Computed values

According to PBE+D3, orthorhombic CdZn$_3$S$_2$Te$_2$ in Cmm2, No. 35 (-1% biaxial strain in the (010) plane) has a ΔE vs. the undeformed cell of 1.456 meV/atom and a direction-averaged in-plane stress σ$_{ip}$ (positive for tension) of -0.888 GPa.
According to PBE+rVV10L, orthorhombic NiAl$_7$ in Cmmm, No. 65 (-1% uniaxial strain along [100]) has a mean density of states in a window of roughly ±0.2 eV centred on E$_F$ of 0.387 states/eV per atom.